DFT results

CrPdP in P-62m, (10-10) surface, 21.9 Å film by SevenNet-0 (machine-learned potential) => surface energy 0.95 J/m2